S transport along the (10-12)/[1-210] symmetric tilt grain boundary in hexagonal close-packed Ru by PBEsol (remark: the same calculation in r2SCAN missed its lab check) => diffusion barrier of the S_RuV_Ru pair along [1-210] 2.02 eV, diffusion barrier of the S_RuV_Ru pair along [10-1-1] 2.61 eV, migration energy of the S interstitial or interstitialcy along [1-210] 1.07 eV, migration energy of the S interstitial or interstitialcy along [10-1-1] 3.44 eV